When aq. HO$_{2}$⁻ oxidation of GeH$_{2}$(SiH$_{3}$)-SiH$_{3}$ (Ge-Si bond, cluster model for SiGe) (reactants plus 2 explicit H2O, etchant conc. 1 M, multistep oxidative route) is calculated with DLPNO-CCSD(T)/CBS//B3LYP-D4 plus ωB97M-V/SMD solvation (remark: this method missed its lab check; ωB97M-V's barriers for Ge and SiGe are far above those from measured etch rates), the Gibbs energy barrier at 25 °C (largest rise from the reactants or any minimum reached first) is 39.7 kJ/mol and the log10 of the Eyring rate per bond in s⁻¹ (25 °C, 1 mol/L of etchant) is 5.8.